Simulation summary

Ti3O3N2 (space group Cmcm), aluminum-for-titanium substitution by the study of a defect (r2SCAN, along one configuration coordinate) => defect electron-phonon coupling strength (Huang-Rhys S) 10.8, acceptor emission bandwidth at RT 0.57 eV